| compound | space group | system | method | remark | result |
|---|---|---|---|---|---|
| ZrNi6Si4 | P-6m2 | - | r2SCAN | - | density of states within about 0.4 eV of the Fermi energy 0.480 states/eV per atom |
| Y2C3N6 | C2/m | - | LDA | - | incompressibility 121 GPa |
| Sc7CBr12 | R3 | Bi substituting for Sc (6-fold site), 7.14% Bi | HISS | doubtful: a missing or small moment may come from starting with too little spin, or none | density of states within about 0.4 eV of the Fermi energy 0.126 states/eV per atom |
| Cd3HgZn2Te6 | P3m1 | - | PBEsol | - | cell parameter a 4.487 Å; c-axis lattice parameter 22.08 Å |